Computed values

Compound & Space group & Functional & Result \\
\hline
Ag5In & C2/m, no. 12 & r²SCAN & formation enthalpy -0.04 eV/atom \\
Li2BaCaAs2 & P-3m1 & MS1 & directionally averaged hole effective mass (harmonic mean) 0.242 m_0 \\